Simulation summary

formula & symmetry & case & functional & remark & result \\
\hline
Ge3 Se1 Te2 & Pmmn & - & HSE06 & - & calculated bandgap energy 0.6 eV \\
Al3Mo2Cu intermetallic & P4/mmm & -2% biaxial strain in the (001) plane & r2SCAN & - & a-axis length 3.216 Å; cell parameter along the c axis 8.368 Å; ρ 6.454 g/cm^3; mean NN distance 2.626 Å; minimum first-shell distance around Mo 2.556 Å; maximum first-shell bond length around molybdenum 2.906 Å \\
scandium iridium nickel germanide ScIrNiGe2 & I-4m2 & - & r2SCAN & - & calculated bandgap energy 0.0 eV \\
Hf2NbSn intermetallic & Cmcm & - & r2SCAN & - & D(E) averaged from about 0.2 eV below to about 0.2 eV above E_F 0.723 states/eV per atom; G_VRH 54.02 GPa; Hill-averaged Young's modulus 142.8 GPa; Hill-averaged Poisson ratio 0.322; speed of sound (longitudinal, polycrystalline) 4.226 km s⁻¹; isotropic aggregate V_S 2.167 km s⁻¹ \\
aluminum gallium nitride AlGaN2 & P3m1 & P3m1 order with 12% unlike pairs & LDA & doubtful: it includes the strain energy of another functional's geometry & ΔH_f -1.5 eV/atom \\
Ge2 Mo1 Si4 Ta2 & C2 & at 3 GPa & r2SCAN & - & atomic volume 14 A^3/atom \\
Nb8V intermetallic & I4/mmm & - & PET-MAD-S 1.6 (machine-learned potential) & - & G_VRH 15.45 GPa; Hill-averaged Young's modulus 44.41 GPa; C11 165.0 GPa; C12 95.06 GPa; C13 94.67 GPa; C33 164.9 GPa \\
scandium iron carbide ScFeC2 & Amm2 & +1.6% biaxial strain in the (001) plane & HISS & - & calculated bandgap energy 0.0 eV \\